r²SCAN gives a Ga atom (bonded to 4 O; 3.58 Å from the defect) at interstitial H (charge +1; as a hydroxyl; nearest metals In at 2.5 Å, In at 2.6 Å, In at 2.7 Å, Zn at 2.9 Å and Ga at 3.2 Å) in low-density a-InGaZnO4 model with ρ = 4.75 g·cm⁻³ (remark: not checked against measurements; a learned potential made the glass; without the cell's charged background, about 0.2 eV higher per unit of positive charge; with the core hole its sign may differ) an initial-state gallium 1s core-electron binding energy minus its mean value in the film without defects of 0.06 eV and an initial-state gallium 1s core-electron binding energy minus that of the same atom without the defect of 0.07 eV.